Calculated properties

Q: What does HSE06@PBE give for a Zn3SSeTe(100) slab (Imm2) (slab thickness = 8.1 Å)?
A: The computed band gap is 2.43 eV.

Task: estimate the r²SCAN result for TaAgSe2S (Cmc21).
Answer: ΔH_mix relative to AgTaS3 (Cmcm) and AgTaSe3 (Cmcm) 8.745 meV per atom